Calculated properties

* In-Zn-O in the amorphous phase (In:Zn at. ratio 2:1), defect-free: HSE06 ΔSCF on r²SCAN geometries (remark: such values missed their lab check; a learned potential made the glass) Δ(mean ΔBE O 1s − In 3d) vs crystalline In₂O₃, mean of 8 quenched samples -0.13 eV, change in the mean O 1s − In 3d binding-energy difference relative to crystalline In₂O₃, lowest of 8 quenched samples -0.18 eV, sample-minus-crystalline In₂O₃ shift in the mean O 1s − In 3d binding-energy difference, max over 8 quenched samples -0.10 eV, 1σ scatter of the shift in mean BE(O 1s) − mean BE(In 3d) over 8 quenched structures 0.03 eV, Δ(mean ΔBE O 1s − Zn 2p) vs crystalline ZnO, mean of 8 quenched samples -0.47 eV, change in the mean O 1s − Zn 2p binding-energy difference relative to crystalline ZnO, lowest of 8 quenched samples -0.57 eV